DFT results

When PbPtO4 (P2/m) is calculated with SevenNet-l3i5 (machine-learned potential), the modulus of rigidity (Hill average) is 52.38 GPa, the VRH-averaged elastic modulus E is 130.1 GPa, the polycrystalline Poisson's ratio ν (Hill average) is 0.242, the vL (polycrystal) is 3.974 km s⁻¹, the polycrystalline transverse sound velocity is 2.318 km s⁻¹ and the Debye characteristic temperature from elastic data is 323.6 K.
When monoclinic BiSeI (P2₁/m, No. 11) is calculated with SevenNet-l3i5+D3(BJ) (machine-learned potential), the modulus of rigidity (Hill average) is 6.68 GPa, the VRH-averaged elastic modulus E is 17.95 GPa and the polycrystalline Poisson's ratio ν (Hill average) is 0.344.
We ran PET-OMat-S (machine-learned potential) on orthorhombic Pt₃Co₂ (Cmmm, No. 65) and found that its modulus of rigidity (Hill average) is 77.61 GPa, its VRH-averaged elastic modulus E is 206.9 GPa, its polycrystalline Poisson's ratio ν (Hill average) is 0.333, its vL (polycrystal) is 4.303 km s⁻¹, its polycrystalline transverse sound velocity is 2.154 km s⁻¹ and its Debye characteristic temperature from elastic data is 298.7 K.
We ran r²SCAN+rVV10 on matlockite-type PbFBr and found that its modulus of rigidity (Hill average) is 20.25 GPa, its VRH-averaged elastic modulus E is 53.38 GPa, its E − E(Cmcm) is -86.17 meV per atom and its polycrystalline Poisson's ratio ν (Hill average) is 0.318.
When rhombohedral CoNiAl₆ (R3m, No. 160) is calculated with SevenNet-0 (machine-learned potential), the modulus of rigidity (Hill average) is 31.73 GPa, the VRH-averaged elastic modulus E is 85.54 GPa, the elastic stiffness constant C11 is 157.8 GPa, the elastic stiffness constant C12 is 87.07 GPa, the elastic stiffness constant C13 is 62.20 GPa and the elastic stiffness constant C33 is 121.0 GPa.
We ran MACE-MPA-0 (machine-learned potential) on SrTe3 (P-421m) and found that its modulus of rigidity (Hill average) is 9.33 GPa, its VRH-averaged elastic modulus E is 25.40 GPa, its elastic stiffness constant C11 is 41.56 GPa, its elastic stiffness constant C12 is 33.83 GPa, its elastic stiffness constant C13 is 19.54 GPa and its elastic stiffness constant C33 is 45.74 GPa.
We ran MACE-MPA-0 (machine-learned potential) on TaMoC2 (P-6m2) and found that its modulus of rigidity (Hill average) is 113.0 GPa, its VRH-averaged elastic modulus E is 306.9 GPa, its elastic stiffness constant C11 is 539.5 GPa, its elastic stiffness constant C12 is 235.5 GPa, its elastic stiffness constant C13 is 260.6 GPa and its elastic stiffness constant C33 is 686.9 GPa.
We ran PET-OMat-S (machine-learned potential) on TiTaIrRu5 (Pmm2) and found that its modulus of rigidity (Hill average) is 112.9 GPa, its VRH-averaged elastic modulus E is 294.3 GPa, its polycrystalline Poisson's ratio ν (Hill average) is 0.303, its vL (polycrystal) is 5.512 km s⁻¹, its polycrystalline transverse sound velocity is 2.928 km s⁻¹ and its Debye characteristic temperature from elastic data is 398.5 K.
When tetragonal Hf₃Mo₂C₃N₂ (I4/mmm, No. 139) is calculated with SevenNet-0 (machine-learned potential), the modulus of rigidity (Hill average) is 72.89 GPa, the VRH-averaged elastic modulus E is 199.2 GPa, the elastic stiffness constant C11 is 399.9 GPa, the elastic stiffness constant C12 is 251.7 GPa, the elastic stiffness constant C13 is 177.2 GPa and the elastic stiffness constant C33 is 289.9 GPa.
We ran PBEsol on tetragonal Mn₄Co₃Ni (P4/mmm, No. 123) and found that its modulus of rigidity (Hill average) is 103.7 GPa, its VRH-averaged elastic modulus E is 266.3 GPa, its elastic stiffness constant C11 is 304.3 GPa, its elastic stiffness constant C12 is 166.4 GPa, its elastic stiffness constant C13 is 152.2 GPa and its elastic stiffness constant C33 is 295.1 GPa.
When orthorhombic Ir₂Pb (Pnma, No. 62) (lattice fixed to that of Ir₂Sn) is calculated with SevenNet-0 (machine-learned potential), the modulus of rigidity (Hill average) is 36.60 GPa, the VRH-averaged elastic modulus E is 103.8 GPa, the polycrystalline Poisson's ratio ν (Hill average) is 0.418, the vL (polycrystal) is 3.607 km s⁻¹, the polycrystalline transverse sound velocity is 1.356 km s⁻¹ and the Debye characteristic temperature from elastic data is 180.1 K.
When tetragonal Mn₂Cu₂N (P4/mmm, No. 123) is calculated with MACE-MPA-0 (machine-learned potential), the modulus of rigidity (Hill average) is 47.01 GPa, the VRH-averaged elastic modulus E is 125.5 GPa, the elastic stiffness constant C11 is 165.2 GPa, the elastic stiffness constant C12 is 70.68 GPa, the elastic stiffness constant C13 is 111.8 GPa and the elastic stiffness constant C33 is 308.0 GPa.
When orthorhombic CaPdGa₄ (Cmcm, No. 63) is calculated with PET-OMat-S (machine-learned potential), the modulus of rigidity (Hill average) is 27.68 GPa, the VRH-averaged elastic modulus E is 72.51 GPa, the polycrystalline Poisson's ratio ν (Hill average) is 0.310, the vL (polycrystal) is 4.045 km s⁻¹, the polycrystalline transverse sound velocity is 2.124 km s⁻¹ and the Debye characteristic temperature from elastic data is 264.2 K.
When tetragonal MnCo₂Ni₉ (I4/mmm, No. 139) (I4/mmm configuration, 67% heteroatomic pairs) is calculated with MACE-MPA-0 (machine-learned potential), the modulus of rigidity (Hill average) is 102.6 GPa, the VRH-averaged elastic modulus E is 263.8 GPa, the maximum zone-centre vibrational frequency of the computational cell is 283.0 cm-1, the energy difference ΔE with respect to the P4/mmm ordered configuration is -0.831 meV per atom, the polycrystalline Poisson's ratio ν (Hill average) is 0.286 and the vL (polycrystal) is 6.265 km s⁻¹.
We ran MACE-MPA-0 (machine-learned potential) on tetragonal Zr₂Ta₅ (I4/mmm, No. 139) and found that its modulus of rigidity (Hill average) is 31.75 GPa, its VRH-averaged elastic modulus E is 88.41 GPa, its elastic stiffness constant C11 is 157.8 GPa, its elastic stiffness constant C12 is 117.8 GPa, its elastic stiffness constant C13 is 123.3 GPa and its elastic stiffness constant C33 is 194.8 GPa.
When tetragonal TaNbAu₈ (P4/m, No. 83) is calculated with MACE-MPA-0 (machine-learned potential), the modulus of rigidity (Hill average) is 35.74 GPa, the VRH-averaged elastic modulus E is 100.0 GPa, the elastic stiffness constant C11 is 208.1 GPa, the elastic stiffness constant C12 is 143.3 GPa, the elastic stiffness constant C13 is 147.6 GPa and the elastic stiffness constant C33 is 196.0 GPa.
When orthorhombic Ta₃W₃Mo₂ (Immm, No. 71) is calculated with EAM (force field), the modulus of rigidity (Hill average) is 109.4 GPa, the VRH-averaged elastic modulus E is 286.5 GPa, the polycrystalline Poisson's ratio ν (Hill average) is 0.310, the vL (polycrystal) is 4.951 km s⁻¹, the polycrystalline transverse sound velocity is 2.600 km s⁻¹ and the Debye characteristic temperature from elastic data is 340.0 K.
When LiBa2AgAs2 (P-6m2) is calculated with PET-OMAD-S (machine-learned potential), the modulus of rigidity (Hill average) is 28.30 GPa, the VRH-averaged elastic modulus E is 69.59 GPa, the elastic stiffness constant C11 is 91.99 GPa, the elastic stiffness constant C12 is 24.97 GPa, the elastic stiffness constant C13 is 25.93 GPa and the elastic stiffness constant C33 is 57.34 GPa.
When tetragonal Zr₃C₂ (P4/mbm, No. 127) is calculated with MACE-MPA-0 (machine-learned potential), the modulus of rigidity (Hill average) is 82.29 GPa, the VRH-averaged elastic modulus E is 211.2 GPa, the elastic stiffness constant C11 is 252.8 GPa, the elastic stiffness constant C12 is 94.12 GPa, the elastic stiffness constant C13 is 118.2 GPa and the elastic stiffness constant C33 is 308.0 GPa.
When PdS2Br6 (P-1) (on the lattice of PdSe2Br6) is calculated with SevenNet-0+D3(BJ) (machine-learned potential) (remark: doubtful: it relaxed to a cell whose proportions differ from the given one's by over 8%), the modulus of rigidity (Hill average) is 2.23 GPa, the VRH-averaged elastic modulus E is 6.09 GPa and the polycrystalline Poisson's ratio ν (Hill average) is 0.363.
When orthorhombic Cu₃Ag (Pmmn, No. 59) is calculated with MACE-MPA-0 (machine-learned potential), the modulus of rigidity (Hill average) is 32.66 GPa, the VRH-averaged elastic modulus E is 89.46 GPa, the polycrystalline Poisson's ratio ν (Hill average) is 0.370, the vL (polycrystal) is 4.163 km s⁻¹, the polycrystalline transverse sound velocity is 1.893 km s⁻¹ and the Debye characteristic temperature from elastic data is 266.2 K.
We ran SevenNet-l3i5 (machine-learned potential) on orthorhombic Ag₃Pt₃NiSn (Amm2, No. 38) and found that its modulus of rigidity (Hill average) is 36.67 GPa, its VRH-averaged elastic modulus E is 102.0 GPa, its polycrystalline Poisson's ratio ν (Hill average) is 0.390, its vL (polycrystal) is 3.878 km s⁻¹, its polycrystalline transverse sound velocity is 1.646 km s⁻¹ and its Debye characteristic temperature from elastic data is 216.9 K.
When orthorhombic HfPtO₄ (Cmmm, No. 65) is calculated with PBEsol, the modulus of rigidity (Hill average) is 86.45 GPa, the VRH-averaged elastic modulus E is 232.1 GPa, the polycrystalline Poisson's ratio ν (Hill average) is 0.343, the vL (polycrystal) is 5.882 km s⁻¹ and the polycrystalline transverse sound velocity is 2.879 km s⁻¹.
When In2Al3PAs4 (Imm2) is calculated with MACE-MPA-0+D3(BJ) (machine-learned potential), the modulus of rigidity (Hill average) is 29.80 GPa, the VRH-averaged elastic modulus E is 79.16 GPa, the polycrystalline Poisson's ratio ν (Hill average) is 0.328, the empirically estimated Vickers hardness is 4.499 GPa, the vL (polycrystal) is 5.162 km s⁻¹ and the polycrystalline transverse sound velocity is 2.610 km s⁻¹.